First-principles data

amorphous SiO2 with 4.1 OH/nm², reaction Ru(tmm)(CO)3 → Ru(tmm)(CO)2* + CO (Ru(tmm)(CO)3 = tricarbonyl(trimethylenemethane)ruthenium) at a full inhibitor layer of tris(dimethylamino)(methyl)silane (bound by SiMe(NMe2)3 + H* → SiC5H15N2* + C2H7N; 1.4 per nm²), 1.45 nm² supercell, gas pressure 10 Pa / transition-state theory on ωB97M-V//r²SCAN+rVV10 (remark: not checked against measurements; one patch of a glass that a learned potential made; the slab has a lower form; with estimated vibrations) / log10 of the net rate per site in s⁻¹, ignoring competing reactions (150 °C) -14.1 / log10 of the net rate per site in s⁻¹, ignoring competing reactions (250 °C) -11.8 / log10 of the net rate per site in s⁻¹, ignoring competing reactions (350 °C) -10.1